First-principles data

When Ir3Ni (space group P4/mmm) is calculated with DFT (r2SCAN), the compression modulus is 334 GPa.
When villiaumite (FNa) is calculated with DFT (PBE), the compression modulus is 45 GPa. In experiments on it, the bulk modulus is 46.5 GPa (rocksalt, 293 K).
When FI3Na4 (space group Pm-3m) is calculated with DFT (PBEsol), the compression modulus is 19 GPa.
We ran PBEsol+D3 on Mg3STe2 (space group I-4m2) and found that its compression modulus is 48 GPa.